With DFT-r2SCAN, we obtain for Sr2CaGaN3 (P4/mmm) ([110]–[001] shear strain: +1.8%) an elastic strain energy of 0.607 meV atom⁻¹ and a shear stress τ of 0.588 GPa.

With DFT-r2SCAN, we obtain for SrScSb (I4/mmm) a N(E) within ~0.2 eV of EF of 1.122 states/eV per atom.